Computed values

## SiO$_2$(101) (α-cristobalite, single SiOH: 4.9 nm⁻²), F atom (in ClF2; bonded to Cl; F-Cl 1.64 Å) of reacted ClF3 (split into ClF2HO (with OH from the slab, with no bond to the surface) and F (on Si)), at a coverage of 0.61/nm²
r²SCAN ΔSCF on r²SCAN+rVV10 geometries results
remark: not checked against measurements; other products may be lower
initial-state contribution to the F 1s XPS shift relative to F bonded to Cl in the isolated ClF$_3$ molecule, averaged over 3 such atoms: 0.18 eV

## hydroxylated monoclinic ZrO$_2$($\bar{1}$11) surface (4.5 bridging OH/nm²), F atom (bonded to S; one of 5 alike) of intact adsorbed SF6, at a coverage of 0.75/nm²
r²SCAN ΔSCF on r²SCAN+rVV10 geometries results
remark: not checked against measurements
F 1s binding-energy shift excluding final-state relaxation, relative to F bound to S in gaseous SF$_6$: 0.34 eV

## pristine GaAs(110), F atom (in F5W; bonded to W; F-W 1.89 Å; one of 4 alike) of the adsorbed product of the step WF6 → WF5* + F*, at a coverage of 0.74/nm²
r²SCAN ΔSCF on r²SCAN+rVV10 geometries results
remark: not checked against measurements; the product may have lower forms
F 1s binding-energy shift excluding final-state relaxation, relative to F bound to W in gaseous WF$_6$: -0.59 eV

## fluorinated monoclinic HfO2(001), with 7.6 bridging F per nm², F atom (in ClF2; bonded to Cl; F-Cl 1.65 Å) of reacted ClF3 (split into ClF2 (on O) and F (on Hf)), coverage 0.95 per nm²
r²SCAN ΔSCF on r²SCAN+rVV10 geometries results
remark: not checked against measurements; one of several forms of this termination; the surface is metastable, as it has a lower form; other products may be lower
initial-state contribution to the F 1s XPS shift relative to F bonded to Cl in the isolated ClF$_3$ molecule, averaged over 3 such atoms: 1.16 eV

## Si(100)-(2×1), with one OH and one H on each dimer, and every OH on the same side of the row, F atom (in a molecule with no bond to the surface; bonded to Cl; accepting an H bond from O; one of 2 alike) of intact adsorbed ClF3, coverage 0.85 per nm²
r²SCAN ΔSCF on r²SCAN+rVV10 geometries results
remark: not checked against measurements; the surface is metastable, as it has a lower form; at best metastable, as a reacted form is lower
initial-state part of the F 1s shift (relative to F bonded to Cl in gaseous ClF3, F-Cl 1.71 Å): -1.16 eV